Computed values

1. baddeleyite-type HfO2, N-Nb pair (NO–NbHf), charge -1, spin 1/2, on the O site with 4 Hf at a mean 2.20 Å, about C1 symmetry, nucleus: O with 3 Hf at 2.13 to 2.25 Å and 1 Nb at 2.17 Å, 2.17 Å from the atom with the most spin: HSE06 hybrid DFT principal ¹⁷O hyperfine value (smallest in size) 2.48 MHz, principal ¹⁷O hyperfine value (middle in size) 3.43 MHz, principal ¹⁷O hyperfine value (largest in size) -5.20 MHz, core-polarization part of the isotropic ¹⁷O hyperfine coupling 0.72 MHz